Calculated properties

(0001)-oriented crystalline SiO2 (α-quartz) with 9.7 geminal surface hydroxyls per nm², surface O atom (bonded to Si; accepting an H bond from N, accepting an H bond from O; 0.1 Å above the adsorbate-free surface's top heavy atom) beside intact adsorbed HNMe2, at a coverage of 0.70/nm²
functional: r2SCAN+rVV10
r(O-Si): 1.59 angstrom
H···A hydrogen-bond length (accepted from O): 1.52 angstrom
H···A hydrogen-bond length (accepted from N): 1.31 angstrom

CHNH2* dissociation into NH2* and CH* on Mo(111)
functional: r2SCAN+rVV10//rev-vdW-DF2
remark: not checked against measurements
ΔE of reaction with adsorbates at infinite separation: -1.41 eV

bare (0001) face of ruthenium, bis(ethylcyclopentadienyl)ruthenium adsorbed on a full inhibitor layer of hexanethiol (bound by HexSH → C6H13S* + ½ H2; 5.7 per nm²), cell footprint 1.57 nm², gas pressure set to 10 Pa
functional: transition-state theory on rev-vdW-DF2//r2SCAN+rVV10
remark: not checked against measurements; with estimated vibrations
log10 θ_eq of the intact molecule at 250 °C, neglecting reactions: -11.8

amorphous InGaZnO4, O atom (bonded to 1 In and 2 Ga; 3.90 Å from the defect) at an O vacancy (charge +2; the missing O was bonded to 1 In, 2 Ga and 1 Zn; nearest metals In at 2.3 Å, Zn at 2.3 Å, Ga at 2.4 Å, Ga at 2.7 Å and Ga at 2.9 Å)
functional: HSE06 on r2SCAN geometries
remark: such values missed their lab check; a learned potential made the glass; includes a lasting rearrangement of the glass
¹⁷O QCC (C_Q): 5.72 MHz

unsupported ultrathin film of alpha-phase Ga2O3 (corundum, R-3c) consisting of 8 cation layers parallel to (01-12), hkl in the 5.0 × 5.0 × 13.4 Å cell setting, 1 HF/27 Å² adsorbed on each face
functional: r2SCAN on r2SCAN+rVV10 geometries
remark: not checked against measurements; sensitive to the arrangement of H
magnitude of the vacuum-level step across the film: 0.00 eV

the reaction WCl6(g) + 2 SiCl4(g) + 7 H2(g) → WSi2(s) + 14 HCl(g)
functional: ωB97M(2) with measured sublimation enthalpies and rev-vdW-DF2's formation energy of the solid
remark: the same calculation in ωB97M-V missed its lab check
ΔH(298 K) of reaction: 5.19 eV

OH-terminated amorphous HfO2 (6.7 OH nm⁻²), reaction C5H7O2* + H2O → Hacac + OH* at a full inhibitor layer of acetylacetone (enol) (bound by Hacac + OH* → C5H7O2* + H2O; 3.3 per nm²), supercell area of 1.19 nm²
functional: ωB97M-V//r2SCAN+rVV10
remark: r2SCAN+rVV10 missed its lab check on layers' densities and losses; one patch of a glass that a learned potential made
reaction energy between isolated reactants and isolated products: 1.00 eV

amorphous Si3N4 surface with 4.3 NH2 nm⁻² and 4.3 NH nm⁻², reaction N-H* + HfCl4 → N-HfCl3* + HCl at a full inhibitor layer of trichloro(propyl)silane (bound by Si(nPr)Cl3 + H* → SiC3H7Cl2* + HCl; 2.6 per nm²), cell footprint 1.16 nm², gas pressure set to 10 Pa
functional: transition-state theory on rev-vdW-DF2//r2SCAN+rVV10
remark: not checked against measurements; an unconfirmed saddle; its edge-sharing tetrahedra may be unusually reactive; one patch of a glass that a learned potential made; the slab has a lower form; with estimated vibrations
Arrhenius activation energy of the reaction from the adsorbed state at 250 °C: 2.10 eV
decadic logarithm of the rate coefficient in s⁻¹ for reaction out of the adsorbed state at 250 °C: -7.1
log10 of the rate constant of the reverse reaction in s⁻¹ at 250 °C: 3.9
log10 of the reaction probability at 250 °C: -20.6

iPrOH adsorbed on bare C54-TiSi2(001), associative (non-dissociative) adsorption at 0.64 nm⁻²
functional: rev-vdW-DF2
remark: the thin slab distorts; the surface is metastable, as it has a lower form
d_min(O_ads-Ti_surf): 2.12 angstrom

Si, substitutional Ti atom, charge state q = 0
functional: HSE06
remark: from a small supercell, whose images affect the defect strongly
shortest Ti–Si distance around Ti (×4): 2.49 angstrom
stretching force constant between titanium and each of its 4 nearest silicon atoms: 8.2 eV/Å²

interstitial H near the interface of Al2O3 on GaN(0001), 3.5 Å into the GaN from interface 2, the N face, (000-1), of GaN against Al2O3, bonded to 1 N at charge +1, bonded to 3 Ga at charge -1
functional: HISS
remark: one site in one model; shallow levels aren't counted; its depth differs with its charge
stable charge state at the VBM of GaN: 1 e
favored charge state under n-type-limit conditions, E_F = E_C of GaN: -1 e